Calculated properties

* MgMn2RuC (P4/mmm): r2SCAN meta-GGA Mg-site Vzz 0.65 ×10²¹ V/m², EFG asymmetry (Mg) 0.00, magnitude of CQ(Mg) 3.11 MHz, highest pure quadrupole resonance frequency of magnesium 0.933 MHz, Mn-site Vzz -8.83 ×10²¹ V/m², EFG asymmetry (Mn) 0.70
* C8H7BrO (Cc): r2SCAN with spin–orbit coupling valence-band spin-splitting energy 6 meV, VB spin-splitting coefficient α 0.07 eV Å, spin splitting ΔCB 0.00 meV
* tetragonal Pd4Ti3Sb4 (I-42m, tetragonal): r2SCAN meta-GGA ab-plane effective electron mass 2.1 m₀, electron mass parallel to the c-axis 1.1 m₀
* tetragonal AgSrSi (I-4m2, tetragonal): r2SCAN meta-GGA real relative permittivity (n² − k²) at 633 nm -2.0, imaginary permittivity ε″ at 633 nm 14
* La5Al2Bi (I4/mcm): r2SCAN meta-GGA E_f -0.56 eV per atom
* hexagonal PtFe3Hf2 (P6_3/mmc, hexagonal): r2SCAN meta-GGA unscreened free-electron (Drude) plasma energy 2.03 eV, lowest bare plasma energy over all polarisations 1.93 eV, position of the lowest plasmon resonance 16.82 eV, −ε′/ε″ (633 nm) 0.04, solar absorptance of an opaque sample 38 %, visible light transmission (VLT) through a 10 nm film 18 %
* monoclinic Cu2Ba3K2Sb2S10 (C2/m, monoclinic): r2SCAN+rVV10 elastic constant C44 15.6 GPa, elastic constant C55 16.4 GPa, elastic constant C66 15.8 GPa, elastic constant C15 -5.7 GPa, elastic constant C25 -1.9 GPa, elastic constant C35 -8.0 GPa
* rhombohedral BiTi6N (R-3m, rhombohedral): r2SCAN meta-GGA Ti-site Vzz -4.61 ×10²¹ V/m², EFG asymmetry (Ti) 0.95, magnitude of CQ(Ti) 27.5 MHz, highest pure quadrupole resonance frequency of titanium 5.32 MHz, Bi-site Vzz 19.7 ×10²¹ V/m², EFG asymmetry (Bi) 0.00
* L-Ta3LiO8: r2SCAN with spin–orbit coupling valence-band spin-splitting energy 0.00 meV, VB spin-splitting coefficient α 0.00 eV Å, spin splitting ΔCB 0.00 meV, conduction-band spin-splitting coefficient α 0.00 eV Å
* C13H11FO4 (P-1): r2SCAN+rVV10 number of 2p electrons per carbon atom in filled states 2.7, occupied C 2p band centre relative to the VBM -4.59 eV, number of 1s electrons per hydrogen atom in filled states 0.7, occupied H 1s band centre relative to the VBM -4.66 eV, number of 2p electrons per oxygen atom in filled states 4.5, occupied O 2p band centre relative to the VBM -3.51 eV
* rhombohedral Hf3CrS8 (R-3m, rhombohedral): r2SCAN+rVV10 avg. Bader vol. (Cr) 9.7 Å3, avg. Bader vol. (Hf) 11.9 Å3, avg. Bader vol. (S) 26.7 Å3
* C11H13NO4 (P-1): r2SCAN+rVV10 number of 2p electrons per nitrogen atom in filled states 3.8, occupied N 2p band centre relative to the VBM -5.86 eV